{"compound": "Cl-covered Si0.5Ge0.5(001)-2×1, strained to the lattice of Si (−2.0%)", "system": "reaction GeH4(g) + Cl* → H* + GeH3Cl(g) (exchange with a surface group; the two bonds swap partners) at a surface Si atom, 2.36 nm² cell", "method": "HSE06-D3(BJ)//r2SCAN+rVV10", "remark": "not checked against measurements; one random arrangement of the alloy", "activation energy with respect to the adsorbed reactant [eV]": 1.48, "apparent activation energy (TS relative to the separated reactants) [eV]": 1.31, "backward barrier from the adsorbed products [eV]": 1.19, "overall barrier height, largest energy difference between any state and a later, higher one, counting desorption [eV]": 1.48}
{"compound": "OH-terminated SiO2(101) (α-cristobalite, single silanols, 4.9 OH nm⁻²)", "system": "etch step (*O)3Si(CF3) + HCl(g) → (*O)3SiCl + CHF3(g) (HCl replacing CF3), supercell cross-section 1.63 nm²", "method": "rev-vdW-DF2//r2SCAN+rVV10", "remark": "r2SCAN+rVV10 missed its lab check on barriers", "reaction barrier measured from the adsorbed initial state [eV]": 2.50, "E(TS) − E(separated reactants) [eV]": 2.25, "backward barrier from the surface-bound products [eV]": 3.79}
{"compound": "clean Si(001)-2×1, strained by −1.5% in its plane", "system": "reaction AsH3(g) → AsH2* + H* (dissociative adsorption) at the two atoms of one dimer (bare Si and bare Si), 2.29 nm² cell", "method": "rev-vdW-DF2//r2SCAN+rVV10", "remark": "r2SCAN+rVV10 missed its lab check on barriers", "activation energy with respect to the adsorbed reactant [eV]": 0.58, "apparent activation energy (TS relative to the separated reactants) [eV]": -0.28, "activation energy of the reverse reaction [eV]": 1.98}
{"compound": "β-Si3N4(0001) slab capped with 6.0 NH2/nm² and 6.0 NH/nm²", "system": "etch step (*N)2(*NH)GeF + H2O(g) → (*N)2GeF(OH)···*NH2 (H2O adding across the Ge-N back bond (to *NH); Ge in place of the reacting Si atom), supercell cross-section 1.50 nm²", "method": "RPBE//r2SCAN+rVV10", "remark": "r2SCAN+rVV10 missed its lab check on barriers", "reaction barrier measured from the adsorbed initial state [eV]": 1.79, "E(TS) − E(separated reactants) [eV]": 1.59, "reverse barrier height [eV]": 0.75}
{"compound": "otherwise clean Ge(001)-2×1 with in-plane strain ε∥ = −3.0%", "system": "reaction H* + H* → H2(g) (recombinative desorption) at the two atoms of one dimer (Ge-H and Ge-H), periodic surface cell, 2.41 nm²", "method": "r2SCAN+rVV10", "remark": "this method missed its lab check on barriers; a higher saddle may lie on the way; other bonds change too; the surface rearranged as it relaxed", "forward reaction barrier, Ea,fwd [eV]": 1.97, "backward barrier from the adsorbed products [eV]": 0.84}
{"compound": "pristine α-Al2O3(0001)", "system": "etch step *OH + *OH → *O + H2O(g) (H2O forming from OH and a neighbouring OH; once the site has reacted with 2 HF), 1.37 nm^2 surface supercell", "method": "RPBE//r2SCAN+rVV10", "remark": "not checked against measurements; the initial surface may have a lower form", "ΔE‡ [eV]": 1.15, "backward barrier from the adsorbed product state [eV]": 0.04}
{"compound": "clean silicon (001) 2×1 surface with one gallium atom in the nearest like top-layer site not bonded to the site", "system": "reaction SiH4(g) → SiH3* + H* (dissociative adsorption) at the two atoms of one dimer (bare Si and bare Si), periodic surface cell, 2.36 nm²", "method": "HSE06-D3(BJ)//r2SCAN+rVV10", "remark": "r2SCAN+rVV10 missed its lab check on barriers", "activation energy with respect to the adsorbed reactant [eV]": 0.38, "apparent activation energy (TS relative to the separated reactants) [eV]": -0.19, "activation energy of the reverse reaction [eV]": 2.17, "max(Ej − Ei) over all states i and later states j of the reaction path [eV]": 0.38}
{"compound": "bare TiN(100)", "system": "reaction [C4H9O3P]H* + MoOCl4 → [C4H9O3P]MoOCl3* + HCl at a full inhibitor layer of butylphosphonic acid (bound by BuPO3H2 → PC4H10O3* + ½ H2; 5.6 per nm²), less one molecule per cell,, 1.78 nm² cell", "method": "r2SCAN+rVV10", "remark": "not checked against measurements; the adsorbed precursor is ionized, so this holds only at about one per cell", "energy barrier with respect to the adsorbed state [eV]": 0.96}
{"compound": "a-HfO2 with an OH site density of 6.7 sites/nm²", "system": "reaction [C2H3O2]* + Hf(OtBu)4 → OtBu* + [C2H3O2]Hf(OtBu)3* (Hf(OtBu)4 = tetrakis(tert-butoxo)hafnium) at a full inhibitor layer of acetic acid (bound by AcOH + OH* → C2H3O2* + H2O; 6.7 per nm²), simulation cell cross-section 1.19 nm²", "method": "r2SCAN+rVV10", "remark": "not checked against measurements; crowded by its periodic images; from a constrained structure, not a true saddle; one patch of a glass that a learned potential made; other bonds change too", "energy barrier with respect to the adsorbed state [eV]": 2.12}